Computed values

Q: What does PBEsol+SOC + Landauer transport give for Mg at the Σ3 (111) symmetric tilt boundary about [11̄0] in bcc W (substituting for W, 5.75 solute atoms per nm²) (remark: the same calculation in r2SCAN missed its lab check on pure metals' clean boundaries; may not be converged)?
A: The specific resistance added to the clean boundary's is 1.01 fΩ m², the specific resistance is 2.45 fΩ m², the mean electron reflection probability is 66.0 % and the Landauer conductance per area is 0.2697 ×10¹⁵ S/m².

Task: estimate the r2SCAN + Landauer transport result for H at the Σ3 (112)[1-10] symmetric tilt grain boundary in fcc Al (interstitial, 2.56 solute atoms per nm²) (remark: this method missed its lab check on pure metals' clean boundaries; may not be converged).
Answer: specific resistance added to the clean boundary's 0.057 fΩ m², specific resistance 0.396 fΩ m², mean electron reflection probability 35.9 % and Landauer conductance per area 0.9068 ×10¹⁵ S/m²

Task: estimate the r2SCAN + Landauer transport result for Zn at the Σ3(112)[11̄0] symmetric tilt GB in fcc Ir (substituting for Ir, 1.38 solute atoms per nm²) (remark: this method missed its lab check on pure metals' clean boundaries; may not be converged).
Answer: specific resistance added to the clean boundary's 0.105 fΩ m², specific resistance 0.679 fΩ m², mean electron reflection probability 57.5 % and Landauer conductance per area 0.8469 ×10¹⁵ S/m²

Task: estimate the PBEsol + Landauer transport result for W substituting for Si at the (131) twin boundary in C54 TiSi2 (2.74 solute atoms per nm², with a the shortest axis and c the longest) (remark: the same calculation in r2SCAN missed its lab check on pure metals' clean boundaries; may not be converged).
Answer: specific resistance added to the clean boundary's 0.35 fΩ m², specific resistance 2.27 fΩ m², mean electron reflection probability 58.6 % and Landauer conductance per area 0.2579 ×10¹⁵ S/m²

Q: What does PBEsol + Landauer transport give for Zn at the Σ5 (310)[001] symmetric tilt grain boundary in bcc Mo (substituting for Mo, 1.27 solute atoms per nm²) (remark: the same calculation in r2SCAN missed its lab check on pure metals' clean boundaries; may not be converged)?
A: The specific resistance added to the clean boundary's is 0.144 fΩ m², the specific resistance is 0.781 fΩ m², the mean electron reflection probability is 49.7 % and the Landauer conductance per area is 0.6364 ×10¹⁵ S/m².

Q: What does LAK + Landauer transport give for Sn at the Σ7 (321)[-111] symmetric tilt grain boundary in fcc Rh (substituting for Rh, 3.7 solute atoms per nm²) (remark: the same calculation in r2SCAN missed its lab check on pure metals' clean boundaries; may not be converged)?
A: The specific resistance added to the clean boundary's is 0.112 fΩ m², the specific resistance is 0.607 fΩ m², the mean electron reflection probability is 58.5 % and the Landauer conductance per area is 0.9647 ×10¹⁵ S/m².

Task: estimate the PBEsol + Landauer transport result for the Co-decorated (213̄1) twin boundary of hcp-Ru (substituting for Ru, 1.07 solute atoms per nm²) (remark: the same calculation in r2SCAN missed its lab check on pure metals' clean boundaries; what a magnetic solute adds depends strongly on the functional; the functionals differ on the solute's moment; may not be converged; its magnetic state is unsure).
Answer: specific resistance added to the clean boundary's 0.003 fΩ m², specific resistance 0.770 fΩ m², mean electron reflection probability 53.7 % and Landauer conductance per area 0.6984 ×10¹⁵ S/m²

Q: What does PBEsol + Landauer transport give for a symmetric Σ7 (321)[1̄11] tilt grain boundary in RuAl (CsCl structure) decorated with Cu on Ru sites (3.0 solute atoms per nm²) (remark: the same calculation in r2SCAN missed its lab check on pure metals' clean boundaries; may not be converged)?
A: The specific resistance added to the clean boundary's is -0.090 fΩ m², the specific resistance is 0.975 fΩ m², the mean electron reflection probability is 57.2 % and the Landauer conductance per area is 0.5862 ×10¹⁵ S/m².

Task: estimate the r2SCAN + Landauer transport result for copper replacing aluminum at a Σ5 (210)[001] symmetrical tilt boundary in CsCl-structured NiAl (5.45 solute atoms per nm²) (remark: this method missed its lab check on pure metals' clean boundaries; may not be converged).
Answer: specific resistance added to the clean boundary's 0.15 fΩ m², specific resistance 0.968 fΩ m², mean electron reflection probability 49.6 % and Landauer conductance per area 0.5126 ×10¹⁵ S/m²

Q: What does r2SCAN + Landauer transport give for N at the Σ17 (410)[001] symmetric tilt grain boundary in fcc Cu (interstitial, 3.79 solute atoms per nm²) (remark: this method missed its lab check on pure metals' clean boundaries; may not be converged)?
A: The specific resistance added to the clean boundary's is 0.523 fΩ m², the specific resistance is 0.652 fΩ m², the mean electron reflection probability is 42.6 % and the Landauer conductance per area is 0.6532 ×10¹⁵ S/m².

Task: estimate the PBEsol + Landauer transport result for S_Al at the Σ3 (112)[11̄0] STGB in L1₂ Al₃Sc (0.61 solute atoms per nm²) (remark: the same calculation in r2SCAN missed its lab check on pure metals' clean boundaries; may not be converged).
Answer: specific resistance added to the clean boundary's 0.040 fΩ m², specific resistance 1.77 fΩ m², mean electron reflection probability 50.0 % and Landauer conductance per area 0.2821 ×10¹⁵ S/m²

Q: What does LAK + Landauer transport give for Zn substituting for Al at the Σ5 (310)[001] symmetric tilt grain boundary in θ-CuAl2 (1.1 solute atoms per nm²) (remark: the same calculation in r2SCAN missed its lab check on pure metals' clean boundaries; may include another fault beside the boundary; may not be converged)?
A: The specific resistance added to the clean boundary's is 0.010 fΩ m², the specific resistance is 0.534 fΩ m², the mean electron reflection probability is 32.7 % and the Landauer conductance per area is 0.6121 ×10¹⁵ S/m².

Q: What does PBEsol + Landauer transport give for Mo substituting for Ni at the (101) twin boundary in MnP-type NiSi (0.99 solute atoms per nm²) (remark: the same calculation in r2SCAN missed its lab check on pure metals' clean boundaries; a lower structure may exist; what a magnetic solute adds depends strongly on the functional; the functionals differ on the solute's moment; may not be converged; its magnetic state is unsure)?
A: The specific resistance added to the clean boundary's is 0.12 fΩ m², the specific resistance is 1.73 fΩ m², the mean electron reflection probability is 52.2 % and the Landauer conductance per area is 0.3020 ×10¹⁵ S/m².